[DFT-PBEsol] Ca4OPSb [I4mm]: CBM effective mass = 0.24 mₑ